According to PBEsol, ordered AcMg₀.₅Cd₁.₅Al₂ (space group P4̄m2, #115) has a calculated density of 6.47 g/cm³, a formation energy ΔEcp relative to the most competing phases of -9 meV/atom and a total DOS at the Fermi energy of 0.29 per eV per atom.

At the r2SCAN level, Ca2BiTaO6 (space group P21) shows a calculated density of 6.96 g/cm³, a formation energy ΔEcp relative to the most competing phases of 19 meV/atom and a cohesive energy per atom of 5.95 eV atom⁻¹.

At the r2SCAN+rVV10 level, Ge₃TeSe₂ (space group P3m1, #156) shows a calculated density of 5.75 g/cm³, a formation energy ΔEcp relative to the most competing phases of 55 meV/atom and a cohesive energy per atom of 3.48 eV atom⁻¹.

At the r2SCAN+rVV10 level, CdSb₂Se₂S₂ (space group R3̄m, #166) shows a calculated density of 5.60 g/cm³, a formation energy ΔEcp relative to the most competing phases of 29 meV/atom and a cohesive energy per atom of 3.05 eV atom⁻¹.